PW91 predicts that Al₂AsGa₂P₃ in Pm (in-plane biaxial strain of +3.6%, (100) orientation ({0001} in the parent hexagonal cell)) has a theoretical widest gap near the Fermi level of 0.867 eV and a theoretical gap between filled and empty levels of 0.867 eV. PW91 gives a (112̄0)-oriented surface of BeS₂SeZn₂ in P3m1 (7.5 Å slab) an ionization potential of 5.98 eV.